Task: estimate the HSE06+D3(BJ) result for TiMo2TaS8 [P-6m2].
Answer: D(E) averaged from about 0.4 eV below to about 0.4 eV above E_F 0.195 states/eV per atom